Mo Σ7 (321)[-111] symmetric tilt GB (bcc) containing B, one solute atom per 0.93 nm² | GGA-PBEsol (remark: only its sign in r2SCAN was checked against measurements) | Rice-Wang change in the work of separation per solute atom (negative if embrittling) (solute at its most stable site on either fracture surface): 0.65 eV
Ta solute at the Σ5(210)[001] STGB in fcc Cu, one solute atom per 0.86 nm² | RPBE (remark: only its sign in r2SCAN was checked against measurements) | Rice-Wang change in the work of separation per solute atom (negative if embrittling) (solute left where the cleavage finds it): 1.73 eV